Calculated properties

We ran r²SCAN on PBEsol geometries on random substitution of aluminum by zinc in Al2Cu (I4/mcm, no. 140) (24.8 per 100 lattice sites, or 37% of the Al sites) and found that its rough share of the projected density of states at the Fermi level (on Cu) is 49 %, its rough share of the projected density of states at the Fermi level (on Al) is 26 % and its rough share of the projected density of states at the Fermi level (on Zn) is 25 %.
When random substitution of scandium by zirconium in ScAl3 (Pm-3m, no. 221) (2.9 per 100 lattice sites, or 12% of the Sc sites) is calculated with r²SCAN on PBEsol geometries, the rough share of the projected density of states at the Fermi level (on Sc) is 64 %, the rough share of the projected density of states at the Fermi level (on Al) is 28 % and the rough share of the projected density of states at the Fermi level (on Zr) is 8 %.
We ran r²SCAN on PBEsol geometries on random substitution of rhodium by niobium in Rh (Fm-3m, no. 225) (12.0 per 100 lattice sites) and found that its rough share of the projected density of states at the Fermi level (on Rh) is 94 % and its rough share of the projected density of states at the Fermi level (on Nb) is 6 %.
When random substitution of aluminum by zinc in Al (Fm-3m, no. 225) (5.8 per 100 lattice sites) is calculated with r²SCAN on PBEsol geometries, the rough share of the projected density of states at the Fermi level (on Al) is 90 % and the rough share of the projected density of states at the Fermi level (on Zn) is 10 %.
When B atoms randomly occupying interstitial sites in Co (P63/mmc, no. 194) (3.1 per 100 lattice sites, begun with parallel moments) is calculated with DFT (PBEsol), the rough share of the projected density of states at the Fermi level (on Co) is 100 % and the rough share of the projected density of states at the Fermi level (on B) is 0.0 %.